Calculated properties

Compound  Symmetry  Method  Result
C7H13IO5  C2  r²SCAN+rVV10  calculated direct band gap with SOC 3.98 eV
calcium manganese carbide (CaMn₂C₂)  Fddd  r²SCAN  reflectance (λ = 450 nm) 37 %; reflectance (λ = 550 nm) 40 %; reflectance (λ = 633 nm) 43 %; reflectance (λ = 650 nm) 44 %